- HCHO* dissociation to CH2* + O* on C2H5/Ru(0001) with 5.9 C2H5 species/nm², slab cell with a surface area of 1.02 nm²: harmonic transition-state theory on r²SCAN+rVV10//rev-vdW-DF2 (remark: the same calculation in rev-vdW-DF2 missed its lab check on clean surfaces' barriers; the layer rearranges into a higher form than its reference, and a lower one may exist) log10 of the reverse reaction rate per site in s⁻¹ at unit coverages and 300 °C -6.4
- α-cristobalite SiO2(101) with 4.9 single silanols per nm², band of the Hf-O stretch of OH bonded to Hf (mixed with the motion of the slab's own bonds; the highest in wavenumber of 3 such; one mode per cell) at the reacting site before the step Hf-O-H* + TiCl4 → Hf-O-TiCl3* + HCl (earlier: HfCl4 binds at O-H and loses Cl as HCl, then H2O replaces the grafted group's Cl with OH, releasing HCl (three times)), 1.6 nm² cell: r²SCAN+rVV10 (remark: less sure, as it couples to atoms that were held) participation of the named motion in the band 73 %
- a-InGaZnO (In:Ga:Zn = 2:1:3), O atom (bonded to 1 In, 1 Ga and 2 Zn; 3.03 Å from the defect) at an O vacancy with one H 2.2 Å away (charge -1; as H on metal; the missing O was bonded to 1 Ga and 2 Zn; the metals nearest to the vacant site are In at 1.6 Å, In at 1.8 Å, Ga at 2.5 Å, Zn at 2.6 Å and Zn at 3.2 Å): r²SCAN (remark: such values missed their lab check; a learned potential made the glass; the structure isn't a minimum in HSE06; metals trap two of the electrons, and in HSE06 such forms are almost never as stable as charge +1; includes a lasting rearrangement of the glass) ¹⁷O quadrupole coupling constant (C_Q) 2.65 MHz, electric-field-gradient (EFG) asymmetry η 0.55
- CH3C(CH2)CH3 adsorbed on Al/Cu-terminated η2-CuAl(001) (axes b < c < a): optB88-vdW//rev-vdW-DF2 (remark: the same calculation in rev-vdW-DF2 missed its lab check) chemisorption or physisorption energy (negative if bound) -1.26 eV, E_f (vs. CH4(g), H2(g)) 2.01 eV
- substitutional Hf at the Ti site 3.1 Å below the Si/Ti-terminated TiSi(210) surface, b < c < a setting: RPBE on rescaled rev-vdW-DF2 geometries (remark: the same calculation in rev-vdW-DF2 missed its lab check on pure metals) substitution energy E_sub (Hf on the Ti site, elemental solid reference states) 0.00 eV, segregation energy relative to the equivalent site 5.1 Å below the surface (negative if this site is favored) -0.09 eV
- amorphous In-Zn-O with In:Zn = 1:2, Zn atom (neighbours O at 1.87, 1.88 and 1.93 Å; nearest metal Zn at 2.88 Å; 2.32 Å from the defect) at an O vacancy (charge +2; the missing O was bonded to 4 Zn; nearest metals Zn at 2.0 Å, Zn at 2.1 Å, Zn at 2.3 Å, Zn at 2.5 Å and Zn at 3.5 Å): r²SCAN (remark: such values missed their lab check; a learned potential made the glass; includes a lasting rearrangement of the glass) zinc-67 quadrupolar coupling C_Q 53.7 MHz, electric-field-gradient (EFG) asymmetry η 0.19
- a-InGaZnO (In:Ga:Zn = 1:3:6), O atom (bonded to 1 Ga and 3 Zn at 1.88 to 2.10 Å), defect-free quenched configuration #7: LAK on r²SCAN geometries (remark: such values missed their lab check; a learned potential made the glass; the sign means little, as η is near 1) ¹⁷O quadrupole coupling constant (C_Q) -1.77 MHz
- cubic Y2O3 in #206, Hf_Y–V_Y, charge -1, spin 1/2, on the Y site with 6 O at a mean 2.28 Å and the Y site with 6 O at a mean 2.28 Å, about C1 symmetry, nucleus: O with 3 Y at 2.14 to 2.21 Å, 3.18 Å from the atom with the most spin: HSE (remark: this charge is never the stable one) isotropic ¹⁷O HFCC -3.35 MHz, anisotropic part b of the ¹⁷O hyperfine interaction (A∥ = a_iso + 2b) -4.02 MHz, CQ(¹⁷O) -1.44 MHz, EFG asymmetry (Vxx − Vyy)/Vzz 0.05, local spin population from Voronoi analysis 0.023 electrons, integrated s spin density inside the atomic PAW sphere 0.001 electrons
- amorphous In-Ga-O with In:Ga = 2:1, O atom (bonded to 3 In and 1 Ga at 2.07 to 2.20 Å), defect-free quenched configuration #4: r²SCAN with semicore states (remark: such values missed their lab check; a learned potential made the glass) ¹⁷O quadrupole coupling constant (C_Q) -1.72 MHz
- Mg on In's site near the interface of amorphous HfO2 on amorphous In3GaZn2O8, 1.1 Å into the amorphous In3GaZn2O8 from interface 2, at a site bonded to 6 O: HISS (remark: one site in one model; shallow levels aren't counted) lowest-formation-energy charge state with the Fermi level at the valence band edge of amorphous In3GaZn2O8 1 e, stable charge state at the CBM of amorphous In3GaZn2O8 -1 e
- CH2CHCCH adsorbed on Ir(100): detailed balance with unit sticking on optB88-vdW//rev-vdW-DF2 (remark: the same calculation in rev-vdW-DF2 missed its lab check on binding energies) log10(k_des/s⁻¹) at 200 °C -25.7, log10(k_des/s⁻¹) at 300 °C -17.8, log10(k_des/s⁻¹) at 400 °C -12.3
- amorphous In-Zn-O with In:Zn = 1:1, metal with a share of the trapped electrons at an O vacancy holding one H (charge -1; with two electrons trapped on metals): r²SCAN (remark: such values missed their lab check, which had only other elements; a learned potential made the glass; most sites may ionize in a larger cell; some sites aren't minima in HSE06; most sites are probably less stable than at charge +1) average magnitude of C_Q = e²qQ/h for ¹¹⁵In over 20 sites where the species is In 263 MHz, lower end of the range of ¹¹⁵In C_Q magnitudes at 20 indium sites 59 MHz, highest absolute value of C_Q(¹¹⁵In) across 20 sites occupied by indium 520 MHz, SD (1σ) of abs(C_Q) for ¹¹⁵In over 20 In sites 118 MHz, absolute value of C_Q(¹¹⁵In), averaged over the 10 sites with 4-fold oxygen coordination 254 MHz, absolute value of C_Q(¹¹⁵In), averaged over the 4 sites with 5-fold oxygen coordination 174 MHz
- gas-phase WBr5 + AlCl3 ligand-exchange product complex before dissociation into WBr4Cl and AlBrCl2, total electron spin 1/2: PBE0-D3(BJ)//ωB97X-D3(BJ) (remark: not checked against measurements; strong spin-orbit coupling is left out) 298 K enthalpy referenced to the isolated reactants -105.3 kJ/mol
- intermediate of the gas-phase ligand exchange Ta((CH3)3CN)(N(CH3)2)3 + SiH2Cl2 → TaH((CH3)3CN)(N(CH3)2)2 + SiHCl2N(CH3)2, singlet, not on the pathway, new bonds present alongside those to be cleaved: ωB97X-D3(BJ) S − S(separated reactants) at 298 K and 1 bar -207.2 J/(mol K), additional inter-reactant Ta–Si bond distance 2.91 Å, bond order (Mayer) of the additional Ta···Si bonding interaction between the reactants 0.21, additional inter-reactant Ta–Cl bond distance 2.98 Å, bond order (Mayer) of the additional Ta···Cl bonding interaction between the reactants 0.23, Hirshfeld fragment charge (first reactant) 0.11 e
- a-InGaZnO (In:Ga:Zn = 2:3:1), O atom (bonded to 2 In and 1 Ga; 2.52 Å from the defect) at an O vacancy (charge +2; the missing O was bonded to 2 In and 2 Ga; nearest metals Ga at 2.1 Å, In at 2.3 Å, Ga at 2.4 Å, In at 2.7 Å and Ga at 3.3 Å): HSE06 on r²SCAN geometries (remark: such values missed their lab check; a learned potential made the glass) ¹⁷O quadrupole coupling constant (C_Q) 5.20 MHz
- SiFI3* → SiFI2* + I* on the Ni/Si-terminated NiSi(010) surface (lattice parameters b < a < c): harmonic transition-state theory on r²SCAN+rVV10//rev-vdW-DF2 (remark: the same calculation in rev-vdW-DF2 missed its lab check on barriers; it probably has a faster way to split; no saddle, as the path falls straight to the products; a reactant or product has no intact minimum) log10 of the reverse reaction rate per site in s⁻¹ at unit coverages and 300 °C 0.9
- HfZrO4 in #7, Zn_Hf center, net magnetization 1 μB (q = -1), 0 μB (q = -2): DD-r²SCAN (remark: one charge is never the lowest (negative U)) (-/2-) level relative to the valence band maximum 1.47 eV, (-/2-) level's depth below the conduction band minimum 4.86 eV
- α-In2Se3-type single layer of AlInSSe2 whose five atomic planes run Se, Al, S, In, Se from the bottom up, polar phase with the 4-coordinated metal on the bottom, coherent switching, fixed cell: r²SCAN+rVV10 (remark: not checked against measurements) barrier for switching out of the polar form 418.63 meV per 5-atom cell, ΔEsw back from the reversed form 52.37 meV per 5-atom cell
- gas-phase proton-transfer reaction Ga(C2H5)3 + CH3CH2OH → Ga(CH3CH2O)(C2H5)2 + C2H6: ωB97X-D3(BJ) change in entropy from reactants to products at 298 K and 1 bar -14.3 J/(mol K), vibrational zero-point term in ΔrH 3.0 kJ/mol
- adsorbed AlI3 on the Al-terminated (001) surface of θ-CuAl2 with a 1-dimethylamino-2-propoxide (dmap) precoverage of 2.2 per nm², 1.83 nm² cell, dmap: 1-dimethylamino-2-propoxide: rev-vdW-DF2 (remark: this method missed its lab check on clean surfaces; the surface itself rearranges) chemisorption or physisorption energy (negative if bound) -2.06 eV
- bixbyite In2O3 in Ia-3, interstitial H next to interstitial O, net spin 1 μB at charge 0 and 0 μB at charge -1: r²SCAN (remark: one charge is never the lowest (negative U); this method missed its lab check) (0/-) level relative to the valence band maximum 0.97 eV, (0/-) level's depth below the conduction band minimum 0.70 eV
- bixbyite-In2O3(001)/a-Al2O3 heterostructure, O atom (bonded to 1 H at 0.98 Å and 3 In at 2.27 to 2.30 Å; bonded to the added H; 2.8 Å into the bixbyite In2O3 from the interface) at Hf on In's site with added H (charge +2; 3.6 Å into the bixbyite In2O3 from the interface) in a stack: PBEsol ΔSCF on HSE06 geometries (remark: atoms' shifts narrowly missed their lab check; one small model of the interface) ΔEB(O 1s) relative to the same atom in the defect-free system 2.18 eV, contribution of initial-state effects to the oxygen 1s XPS shift compared with the same atom without the defect 1.53 eV, final-state relaxation contribution to the O 1s BE shift vs. the same atom with no defect 0.65 eV
- bare Pd(111) surface, C atom (in C2H5Al; bonded to 2 H, C and Al) of reacted AlEt3 (split into C2H5Al (on Pd) and 2 × C2H5 (on Pd)), at a coverage of 0.95/nm²: PBEsol ΔSCF on r²SCAN+rVV10 geometries (remark: not checked against measurements; other products may be lower) core-level C 1s binding-energy shift (relative to C bonded to 2 H, C and Al in gaseous AlEt3, after adding the adsorbate-free surface's work function) -0.56 eV
- cyclo[C(CH2CH3)(SiCl2)CHCHCHCH] adsorbed on Co/Si-terminated CoSi2(110): RPBE//rev-vdW-DF2 (remark: the same calculation in rev-vdW-DF2 missed its lab check) reaction energy of formation from gaseous CH4, SiH4, HCl and H2 6.79 eV
- a-InGaZnO (In:Ga:Zn = 1:4:1), O atom (neighbours Ga at 1.86 Å (which has 4 O), Ga at 1.92 Å (5 O), In at 2.09 Å (5 O)), undefected host, quenched structure no. 2, broadening width 1 eV, energies corrected to reproduce the experimental peak in ZnO: r²SCAN with half a core hole (remark: such values missed their lab check; a learned potential made the glass) leading-edge position of the O K-edge XAS at σ_abs = 0.25 Mb 532.48 eV, intensity-weighted mean energy of the O K-edge absorption (528–548 eV) 539.07 eV, energy of the 1st of 2 peaks in the oxygen K-edge X-ray absorption spectrum 536.7 eV, O K-edge photoabsorption peak location (no. 2 of 2) 538.2 eV
- vacuum-separated ZrO2 (001) slab containing 6 cation planes and constructed from the antipolar orthorhombic structure (space group Pbca), indexed to 10.1 Å × 5.3 Å × 5.1 Å, uncovered surfaces, 1 La for Zr and 1 H_i per 53 Å² of cell area, dopants in the subsurface cation layer: r²SCAN on r²SCAN+rVV10 geometries (remark: the same calculation in r2SCAN+rVV10 missed its lab check; includes a rearrangement of a face with the dopants in the middle) relative energy of La at this site vs. the film center (negative if more stable here) -1.058 eV per La
- wurtzite AlN in P63mc, Mg on Al's site next to Ti on Al's site, charge -1, spin 1/2, about Cs symmetry, nucleus: Al with 4 N at 1.85 to 1.89 Å, 3.03 Å from the atom with the most spin, mean of 2 alike: HSE (remark: the isotropic part lacks core polarization) aluminum-27 A-tensor principal value closest to zero 13.6 MHz, aluminum-27 A-tensor principal value ranked second by magnitude 14.4 MHz, ²⁷Al principal hyperfine constant Aii (largest in magnitude) 16.3 MHz
- InMe3 adsorbed on bare Si(111), with adatoms and rest atoms (2×2), adsorbed as the whole molecule, 0.65 per square nanometre: r²SCAN+rVV10 (remark: at best metastable, as a reacted form is lower in r2SCAN+rVV10) length of the shortest adsorbate-to-surface In-Si bond 2.75 Å, largest-magnitude change in In-C bond length on adsorption (signed) 0.032 Å
- SiO2 on Si0.75Ge0.25(001) coherently strained to Si, Si dangling bond (backed by two Si and one Ge, a model of the Pb1 centre) near the interface, 1.0 Å into the Si0.75Ge0.25 from interface 1, total charge 0, reaction: Si• + H2S → Si-SH + H: r²SCAN (remark: one path at one site in one model; an end point may not be fully relaxed; the end is hardly a minimum; not checked against measurements) formation energy of the final state from the neutral dangling bond and gas-phase H2S 1.77 eV
- reaction Pt(CH3)3(Cp)* → Pt(CH2)(CH3)2(Cp)* + H* on Si-terminated PtSi(011) (axes b < a < c) precovered with 3.8 N(CH3)2 per nm², slab cell with a surface area of 1.58 nm²: RPBE//rev-vdW-DF2 saddle-point energy with respect to the gaseous reactant 2.51 eV
- gas-phase ion-pair formation e⁻ + Ru(CO)(tBu-dad) → Ru(CO)⁺ + tBu-dad⁻ + e⁻, tBu-dad: 1,4-di-tert-butyl-1,4-diazabutadiene: PBE0-D3(BJ)//ωB97X-D3(BJ) (remark: not checked against measurements; a ground state's spin is unsure) thermochemical onset at 0 K 10.05 eV
- O-vacancy defect near the HfO2(100) (orthorhombic)/SiO2 (amorphous) interface, at a depth of 4.4 Å in amorphous SiO2 from interface 1, 2-fold coordinated by Si: HSE (remark: one site in one model; a metastable level; not converged with the cell's size; this method missed its lab check) Et − EV (+2/+1, o-HfO2) 4.25 eV, (+2/+1) CTL below the CBM of orthorhombic HfO2 1.78 eV, (+2/+1) charge transition level above the VBM of amorphous SiO2 4.74 eV, thermodynamic transition level (+2/+1), energy below the conduction band minimum of amorphous SiO2 2.73 eV